Mn3Al2Ge (100) surface in Cmmm / r2SCAN meta-GGA / work function φ: 4.45 eV